According to PBEsol, Cd incorporated on the Cu sublattice (site 1 of 2) in AgCu2O4 (P-1) (12.5% Cd-doped) has a density of states within about 0.4 eV of the Fermi level of 0.381 states/eV per atom.
According to BEEF-vdW, a neutral N vacancy (site 1 of 2) in Zr5C2N3 (I4/mmm) (50-atom cell) has a density of states within about 0.4 eV of the Fermi level of 0.275 states/eV per atom.
At the optPBE-vdW level, P incorporated on the Sb sublattice in AsSb3Zr5 (P63/mcm) (1/12 substitution) shows a density of states within about 0.4 eV of the Fermi level of 0.569 states/eV per atom.
According to N12, CaF5Zn (C2/c) has a density of states within about 0.4 eV of the Fermi level of 1.040 states/eV per atom.
At the r2SCAN level, a neutral Ag-on-Mg antisite defect in AgMgZn2 (I-4m2) (32-atom host supercell) shows a density of states within about 0.4 eV of the Fermi level of 0.226 states/eV per atom.
According to r2SCAN+rVV10, Mn incorporated on the Ti sublattice (11-fold site) in GeSi2Ti6 (P31m) (1/18 substitution) has a density of states within about 0.4 eV of the Fermi level of 0.636 states/eV per atom, a spin polarisation near the Fermi level of 10.25 %, a net spin moment of the cell of 1.871 μB and a largest spin moment on one atom of 3.566 μB.
According to revTPSS, Cd3Ni (Pm-3m) has a density of states within about 0.4 eV of the Fermi level of 0.443 states/eV per atom.
At the HSE06 level, a neutral La vacancy (next to 6 Te) in La4PoTe3 (Pm-3m) (32-atom host supercell) shows a density of states within about 0.4 eV of the Fermi level of 0.529 states/eV per atom.
According to MS-B86bl, a neutral Sb-on-Ti antisite defect in BiSbSc2Ti2 (I4mm) (30-atom host supercell) has a density of states within about 0.4 eV of the Fermi level of 0.945 states/eV per atom.
According to LDA, Ag7Rh (Fm-3m) has a density of states within about 0.4 eV of the Fermi level of 0.468 states/eV per atom.
According to N12-SX, Se incorporated on the P sublattice in P3Ti4 (I-43d) (1/12 substitution) has a density of states within about 0.4 eV of the Fermi level of 0.498 states/eV per atom.
According to vdW-DF-cx, La2Ni3Ru (R-3m) has a density of states within about 0.4 eV of the Fermi level of 0.842 states/eV per atom.
At the r2SCAN level, Ni9TaZn2 (P4/mmm) shows a density of states within about 0.4 eV of the Fermi level of 0.663 states/eV per atom, a spin polarisation near the Fermi level of -47.59 % and a largest spin moment on one atom of 0.500 μB.
At the optPBE-vdW level, neutral interstitial N in NWZr (P4/nmm) (24-atom host supercell) shows a density of states within about 0.4 eV of the Fermi level of 0.704 states/eV per atom.
At the r2SCAN+SOC level, a neutral Zn-on-Au antisite (next to 1 Au and 11 Zn) in Au3Zn13 (Amm2) (32-atom cell) shows a density of states within about 0.4 eV of the Fermi level of 0.280 states/eV per atom.
According to r2SCAN+SOC, Al incorporated on the Ga sublattice in GaPdZr2 (P4/mmm) (12.5% Al-doped) has a density of states within about 0.4 eV of the Fermi level of 0.735 states/eV per atom.
According to PBEsol, a neutral Ca vacancy in CaGa2Pd4Y (P-6m2) (32-atom host supercell) has a density of states within about 0.4 eV of the Fermi level of 0.485 states/eV per atom.
At the r2SCAN level, Cu2Pd8Pt (C2/m) shows a density of states within about 0.4 eV of the Fermi level of 1.311 states/eV per atom.
At the r2SCAN level, Se incorporated on the S sublattice in S2Sc3Te2 (P-1) (1/10 substitution) shows a density of states within about 0.4 eV of the Fermi level of 0.332 states/eV per atom.
At the GAM level, AlHfIr2Sr (I-4m2) shows a density of states within about 0.4 eV of the Fermi level of 0.534 states/eV per atom.
According to HSE06, LaPd6Sc (P4/mmm) has a density of states within about 0.4 eV of the Fermi level of 0.239 states/eV per atom.
At the PBEsol level, Ni incorporated on the Pt sublattice (site 4 of 5) in Pd3Pt12Ru (P4/mmm) (1/24 substitution) (remark: doubtful) shows a density of states within about 0.4 eV of the Fermi level of 1.489 states/eV per atom, a net spin moment of the cell of 0.778 μB and a largest spin moment on one atom of 0.425 μB.
At the HSE06 level, Zn incorporated on the Al sublattice in FeSi-type AlPd (1/16 substitution) shows a density of states within about 0.4 eV of the Fermi level of 0.260 states/eV per atom.
At the vdW-DF-cx level, Sc incorporated on the Nb sublattice in Cu3Au-type Ir3Nb (1/8 substitution) shows a density of states within about 0.4 eV of the Fermi level of 0.517 states/eV per atom.
At the r2SCAN+D4 level, a neutral Ba-on-In antisite defect (site 2 of 3) in AgBa2In4Zn3 (P-4m2) (30-atom host supercell) shows a density of states within about 0.4 eV of the Fermi level of 0.509 states/eV per atom.
At the PBEsol level, AlAu (P63/mcm) shows a density of states within about 0.4 eV of the Fermi level of 0.209 states/eV per atom.
According to vdW-DF-cx, a neutral Ni vacancy in MoNi2Pt (I4/mmm) (32-atom host supercell) has a density of states within about 0.4 eV of the Fermi level of 0.871 states/eV per atom.
According to HSE06, Mo3NbS3Se5 (Cm) has a density of states within about 0.4 eV of the Fermi level of 0.242 states/eV per atom.
According to r2SCAN, Hf substituting for Ir in Ca5Ir3O12 (P-62m) (1 in 6) has a density of states within about 0.4 eV of the Fermi level of 0.535 states/eV per atom.
At the PBEsol level, Mn5Os (P1) shows a density of states within about 0.4 eV of the Fermi level of 1.275 states/eV per atom.
According to r2SCAN, a neutral Zn-on-Si antisite defect (8-fold site) in Pt4Sc2Si3Zn (P-4m2) (30-atom host supercell) has a density of states within about 0.4 eV of the Fermi level of 0.547 states/eV per atom.
At the LDA level, TaNb6C2N5 (P-6m2) shows a density of states within about 0.4 eV of the Fermi level of 0.383 states/eV per atom.